Compound & Symmetry & System & Method & Result \\
\hline
V5W2Cr & I4/mmm & (100) surface, 10.6 Å film & HISS & density of states within about 0.2 eV of the Fermi energy 0.784 states/eV per atom \\
Rh4WV & P2/m, no. 10 & - & HSE06 & theoretical Eg 0.0 eV \\